Formula & Symmetry & Case & Functional & Remark & Result \\
\hline
bare C54-phase TiSi2(001) & - & reaction MoO2Cl2 → MoOCl2* + O* at a full inhibitor layer of pyridine (bound by pyridine → C5H4N* + H*; 3.8 per nm²), 1.57 nm² supercell & r2SCAN+rVV10 & the slab has a lower form & reacting Mo-O distance at the transition state 2.21 Å; reacting Mo-Si distance at the transition state 2.39 Å; reacting O-Si distance at the transition state 1.74 Å \\
ion-pair dissociation of gaseous MgI into Mg⁺ and I⁻ by electron impact & - & - & B2GP-PLYP-D3(BJ)//ωB97X-D3(BJ) & not checked against measurements & reaction threshold energy from thermochemistry at 0 K 6.61 eV \\
TaN(100) (cubic, clean, distorted) & - & C atom (in C2H3O; bonded to O and C, and to Ta of the surface) of reacted acetic acid (split into C2H3O (on Ta) and OH (on Ta)), at a coverage of 0.65/nm² & RPBE ΔSCF on r2SCAN+rVV10 geometries & not checked against measurements; the thin slab distorts; the surface is metastable, as it has a lower form; the slab is probably too thin, so it may be 0.4 eV off; other products may be lower & C 1s core-electron binding energy shift (ΔCEBE) from C attached to 2 O and another C in an isolated AcOH molecule, with the adsorbate-free slab's work function added -7.41 eV \\
the gas-phase reaction ZnH(CF3) → ZnH + CF3 & - & - & ωB97M(2)//PBE0-D3(BJ) & the same calculation in ωB97M-V missed its lab check & bond dissociation enthalpy (BDE) at 298 K 312.1 kJ mol⁻¹ \\
zincblende BN & - & silicon interstitial & HSE & a lower state may be missing; the guest may have taken a host atom's site; this method missed its lab check & lower end of the stable charge-state range 0.00 e \\
polar orthorhombic (Pca21) ZrO2 with La on 6.25% of the cation sites and compensating vacancies on 1.56% of the O sites & - & (111) film at +1% biaxial strain, one quasi-random Zr30La2O63 cell, single domain, axis 1 the long one and 3 along the polarization as counted from fluorite & r2SCAN+rVV10 & - & frozen-ion piezoelectric stress coefficient e33 0.60 C/m2; ion-relaxation contribution to e33 -2.15 C/m2; clamped-ion elastic stiffness constant c33 399 GPa \\
amorphous 1:3:2 indium-gallium-zinc oxide & - & O atom (neighbours Ga at 1.85 Å (which has 4 O), Ga at 1.86 Å (4 O), In at 2.30 Å (6 O); 2.38 Å from the defect) at an O vacancy (charge 0; the missing O was bonded to 1 In and 3 Ga; nearest metals Ga at 1.4 Å, Ga at 1.5 Å, Ga at 2.4 Å, In at 2.4 Å and Ga at 3.2 Å) & r2SCAN with a full core hole & such values missed their lab check; a learned potential made the glass & O K-edge XAS onset shift vs. the same atom in the defect-free structure -0.11 eV; O K-edge XANES centroid shift (same atom, with defect minus without) -0.22 eV \\
gaseous Y(iPr-fmd)⁺ & - & doublet, cation of: (N,N'-diisopropylformamidinato)yttrium & ωB97X-D3(BJ) & - & ZPVE 5.918 eV \\
NbSi2 & P6222 & - & PBEsol on rescaled r2SCAN geometries & not checked against measurements & bulk Sharvin conductance per unit area in the [10-10] direction at 300 K 0.349 ×10¹⁵ S/m² \\
β-Si3N4 & - & phosphorus at the silicon position adjacent to phosphorus at the silicon position, charge -1, spin 1/2, about C1 symmetry, nucleus: N with 2 Si at 1.64 Å, 2.45 Å from the atom with the most spin & PBEsol on HSE06 geometries & this charge is never the stable one & isotropic hyperfine parameter A_iso of ¹⁴N 30.9 MHz; ¹⁴N anisotropic hyperfine constant b (A∥ = a + 2b) 4.27 MHz; ¹⁴N nuclear quadrupole coupling constant -1.31 MHz; ∫(ρ↑ − ρ↓) dV over the atom's Voronoi cell 0.102 electrons \\
reaction MoBr4* + H* → MoBr3* + HBr* on Si-terminated tetragonal MoSi2(112) & - & - & harmonic transition-state theory on RPBE//rev-vdW-DF2 & only an estimate, as no saddle converged; further bonds break past the saddle & log₁₀(k1/s⁻¹), forward step, per site with θ = 1 for each adsorbed reactant, T = 200 °C -1.9; log₁₀(k1/s⁻¹), forward step, per site with θ = 1 for each adsorbed reactant, T = 300 °C 0.7; log₁₀(k1/s⁻¹), forward step, per site with θ = 1 for each adsorbed reactant, T = 400 °C 2.6; 300 °C reverse rate constant per site at unit coverages, log10(k/s⁻¹) -3.9 \\
AlMe3 adsorbed on Cu(100), with half a layer of Cl in fourfold hollows (c(2×2)) & - & molecular adsorption, coverage 0.99 nm⁻² & rev-vdW-DF2 & not checked against measurements; counts from the monomer, though the vapour can be largely dimers & adsorption energy (negative if bound) -0.46 eV \\
subsurface O migration toward the (111) surface of Rh & - & oxygen at 1.8 atoms per nm², moving from its lowest energy minimum at depths of 2.15 to 4.3 Å to its lowest at depths up to 2.15 Å & r2SCAN+rVV10 on rescaled rev-vdW-DF2 geometries & the slab may have a lower magnetic state & overall ΔE‡ (no ZPE correction) 1.94 eV \\
clean Ir(111) surface & - & Cl atom (in Cl2Si; bonded to Si) of reacted SiH2Cl2 (split into Cl2Si (on Ir) and 2 × H (on Ir)), at a coverage of 0.98/nm² & r2SCAN ΔSCF on r2SCAN+rVV10 geometries & its lab check passed, but had no case like this; other products may be lower & Cl 2p3/2 core-level binding energy relative to EF (calibrated against one experimental peak) 199.07 eV \\
non-crystalline SiCN hydrogenated to 39 at.% H (cell formula Si36N22C28H54) & - & reaction Si-C + HF → Si-F + H-C of one molecule with one Si-C bond, scissile bond of 1.92 Å chosen to give a low-energy transition structure, attacked Si center bearing 2 N and 2 C, departing C bearing 1 H and 3 Si, angled 93°, 102° and 146° from that bond & r2SCAN+rVV10 & barely checked against measurements; the glass is a bond-switching model; probably about 0.2 eV too low, to judge by coupled cluster on molecules & E(TS) − E(free molecule) − E(empty glass) 0.18 eV; Ea (from the molecule's lowest state next to the bond) 0.56 eV \\
adsorbed CNHC on Ni(111) & - & - & rev-vdW-DF2 & - & q_ads (Bader) -0.71 e; work function change upon adsorption at one adsorbate per 0.85 nm² -0.60 eV; maximum harmonic vibrational wavenumber of the adsorbate 3341 cm⁻¹ \\